Computed values

HSE06 run on extra oxygen atom in an interstitial position near the SiO₂/SiC(11-20) boundary (4H polytype), 3.5 Å from interface 1 on the a-SiO₂ side, q = +1: 1 O + 1 Si neighbours, q = -2: 2 Si neighbours (remark: one site in one model; the defect moves or rebonds away from this site; not converged with the cell's size; its depth differs with its charge; this method missed its lab check) finished: effective correlation energy U (negative for negative-U behavior), charge state -1 = -1.17 eV